Calculated properties

Formula & Space group & Method & ρ$_{calc}$ [g/cc] & Mean nearest-neighbor separation [angstrom] & Lattice parameter a [angstrom] & Lattice parameter c [angstrom] & Mean interatomic distance between scandium and its 6 nearest neighbouring atoms [angstrom] & Mean interatomic distance between gallium and its 6 nearest neighbouring atoms [angstrom] \\
\hline
ScGaIn$_2$O$_6$ & #146 & PBE & 6.062 & 2.048 & 5.391 & 14.38 & 2.148 & 2.052 \\